{"compound": "monoclinic ordered Ga₀.₂₅Al₀.₇₅As₀.₆₂₅Sb₀.₃₇₅", "space_group": "No. 8", "system": "neutral Sb antisite on the As site (site 4 of 5), 48 atoms/cell", "method": "vdW-DF3-opt1", "computed occupied-unoccupied gap [eV]": 0.034}
{"compound": "monoclinic Ba₃Au₂Ge₄", "space_group": "No. 12", "method": "r2SCAN", "near-Fermi-level density of states (DOS, window half-width ≈ 0.2 eV) [states/eV per atom]": 0.532}
{"compound": "orthorhombic HfIrRhNi", "space_group": "No. 47", "system": "neutral Rh antisite on the Ni site, 32 atoms/cell", "method": "r2SCAN", "near-Fermi-level density of states (DOS, window half-width ≈ 0.4 eV) [states/eV per atom]": 0.779}
{"compound": "orthorhombic Ca₂Ni₂Zn", "space_group": "No. 71", "system": "neutral Ca antisite on the Zn site, relative to the pure elements, supercell of 40 atoms", "method": "rev-vdW-DF2", "remark": "doubtful: it includes the strain energy of another functional's geometry", "defect formation enthalpy ΔHf [eV]": 1.40}